Computed values

Crystal  Case  Theory  Remark  ΔQ (+1/0) [amu^½ Å]  Largest single-atom relaxation between charge states +1 and 0 [angstrom]
m-HfO2  interstitial Mo atom (Mo_i), N↑ − N↓ equivalent to 1 μB at q = +1 and 0 μB at q = 0  HSE06  the spin is unsure  2.53  0.14